Calculated properties

gas-phase reaction Al(N(CH3)2)2(iPr-amd) → Al(CH3CH(CH2)NC(CH3)NCH(CH3)CH3)(N(CH3)2) + HN(CH3)2, iPr-amd: N,N'-diisopropylacetamidinate by transition-state theory on PBE0-D3(BJ) with Lindemann falloff (remark: the same calculation in ωB97M-V missed its lab check on main-group rates; the saddle lies below the separated products) -> log10 of the rate coefficient in s⁻¹ at 300 °C with N2 as bath gas at 100 Pa -6.2
amorphous In-Zn-O with In:Zn = 1:1, Zn atom (bonded to 4 O at 1.94 to 2.10 Å), non-defective cell, melt-quench realization 3 by r2SCAN with semicore states (remark: such values missed their lab check; a learned potential made the glass; the sign means little, as η is near 1) -> ⁶⁷Zn NQCC (C_Q) 25.3 MHz
gas-phase dissociation Nb(NtBu)(OH)⁻ → Nb(NtBu) + OH⁻ by ωB97M-V//ωB97X-D3(BJ) (remark: not checked against measurements; a ground state's spin is unsure) -> dissociation energy at 0 K 4.05 eV
gaseous WH2F2⁺, doublet, cation of: difluorodihydridotungsten by ωB97X-D3(BJ) -> tungsten–hydrogen distance (centre to ligand) 1.666 Å, tungsten–fluorine distance (centre to ligand) 1.780 Å, angle F-W-F 139 deg, F–W–H angle 105 deg, angle H-W-H 83 deg
amorphous In-Ga-Zn-O (In:Ga:Zn = 1:3:2), In atom (neighbours O at 2.05, 2.06, 2.15, 2.20 and 2.33 Å; nearest metal Ga at 3.17 Å; 5.07 Å from the defect) at an O vacancy (charge +1; the missing O was bonded to 2 Ga and 1 Zn; nearest metals Ga at 1.8 Å, Ga at 1.9 Å, Zn at 2.7 Å, Ga at 3.5 Å and Zn at 3.6 Å) by HSE06 on r2SCAN geometries (remark: not checked against measurements; a learned potential made the glass; this method's Ga and In couplings were 30 to 70% too small in two measured radicals; the isotropic part lacks core polarization; this form is never the stable one in HSE06) -> isotropic hyperfine parameter a for In-115 67.3 MHz, smallest-magnitude principal value of the ¹¹⁵In hyperfine tensor 62.9 MHz, principal value of A(¹¹⁵In) with the second-largest magnitude 63.2 MHz, ¹¹⁵In HFCC (largest-magnitude principal component) 75.6 MHz
C in Fd-3m, nitrogen–vacancy centre, lowest-energy configuration for each charge state by HSE06 -> ε(0/-1) − E_VBM at ΔV/V = -1.5% (hydrostatic) 2.601 eV, ε(0/-1) − E_VBM at ΔV/V = +1.5% (hydrostatic) 2.616 eV, (0/-1) transition level above the valence band maximum under -2% biaxial (001) in-plane strain, for the lowest-energy orientation 2.547 eV, (0/-1) transition level above the valence band maximum under +2% biaxial (001) in-plane strain, for the lowest-energy orientation 2.455 eV, thermodynamic transition level (0/-1) relative to the valence band maximum, uniaxial stress along [110] giving -1% strain, energetically preferred orientation 2.585 eV, thermodynamic transition level (0/-1) relative to the valence band maximum, uniaxial stress along [110] giving +1% strain, energetically preferred orientation 2.550 eV
isolated slab of 6 cation layers cleaved from bulk α-Ga2O3 (corundum, R-3c) along the (11-20) plane, H2O adsorbed on both surfaces at 4 per 39 Å² each, indexed to lattice parameters 5.0, 5.0 and 13.4 Å by r2SCAN+rVV10 (remark: not checked against measurements; some molecules are loosely bound and turn easily; sensitive to the arrangement of H) -> mean cation–anion bond length in cation layer 1 (numbered from the higher-vacuum-level side) 1.971 Å, mean cation–anion bond length in cation layer 2 (numbered from the higher-vacuum-level side) 1.983 Å, mean cation–anion bond length in cation layer 3 (numbered from the higher-vacuum-level side) 1.983 Å, mean cation–anion bond length in cation layer 4 (numbered from the higher-vacuum-level side) 1.983 Å, mean cation–anion bond length in cation layer 5 (numbered from the higher-vacuum-level side) 1.983 Å, mean cation–anion bond length in cation layer 6 (numbered from the higher-vacuum-level side) 1.971 Å
reaction MoCp(CO)2(NO)* → MoCp(CO)2* + NO* on Mo(110) precovered with 1.7 (Cp) per nm², lateral cell area: 1.75 nm² by rev-vdW-DF2 (remark: the barrier may be too high, as the path starts above the reactants' lowest state) -> Mo-O separation at the saddle point for the dissociating bond 2.77 Å, transition-state imaginary-mode wavenumber with immobile slab atoms, sign dropped 130 cm-1, net adsorbate charge at the transition state from Bader analysis -3.16 e, ΔE_ZPE‡ for the forward reaction -0.02 eV